Calculated properties

[RS-DDH] GeBi2Se4 (space group R-3m, #166): calculated maximum bandgap in the neighbourhood of the Fermi energy = 0.681 eV, calculated highest occupied to lowest unoccupied eigenvalue gap = 0.681 eV
[HISS] Na3AlAs2 (space group Ibam): calculated maximum bandgap in the neighbourhood of the Fermi energy = 1.929 eV, calculated highest occupied to lowest unoccupied eigenvalue gap = 1.929 eV